{"compound": "rhombohedral HgMgSeTe", "space_group": "R3m, rhombohedral", "method": "MACE-MPA-0+D3(BJ) (machine-learned potential)", "ΔE_f [eV/atom]": -0.58}
{"compound": "A-type scandium sesquioxide", "system": "(0001) slab, 5.5 Å thick", "method": "PBE", "ionization energy [eV]": 7.15}
{"compound": "orthorhombic WTiO4", "space_group": "Imm2, orthorhombic", "system": "(100) slab, 4.0 Å thick", "method": "revPBE", "electron affinity χ [eV]": 3.67}
{"compound": "rhombohedral ordered Sc0.75In0.25N", "space_group": "R-3m, rhombohedral", "method": "PBE", "ΔE_f [eV/atom]": -1.34}
{"compound": "monoclinic ZrWGa6", "space_group": "C2/m, monoclinic", "system": "Ge at the Ga position (GeGa) (next to 8 Ga, 3 W and 1 Zr), 8.33% Ge-doped", "method": "PBE", "DOS within ~0.4 eV of E_F [states/eV per atom]": 0.320}
{"compound": "tetragonal Nb3MoCN2", "space_group": "I4mm, tetragonal", "method": "LDA", "DOS within ~0.4 eV of E_F [states/eV per atom]": 0.534}
{"compound": "orthorhombic ordered Mg0.375Zn0.625O", "space_group": "Imm2, orthorhombic", "system": "neutral antisite Zn on the Mg sublattice (ZnMg) (site 2 of 3), 32-atom supercell, referenced to the pure elements", "method": "r2SCAN", "defect formation energy [eV]": 2.55}
{"compound": "orthorhombic ordered NiGe0.25Si0.75", "space_group": "Pmm2, orthorhombic", "method": "r2SCAN", "lattice parameter a [Å]": 3.143, "unit-cell edge length b [Å]": 6.393, "c [Å]": 4.690}